DFT results

Formula; Symmetry; System; Method; Remark; Average nearest-neighbour interatomic distance [Å]; Slab thickness d between the centres of the outermost atoms [Å]; Smallest interatomic separation [Å]
VFe2Al; Fm-3m; (110) surface, 8.0 Å film; PBEsol; doubtful; 2.345; 6.389; 2.299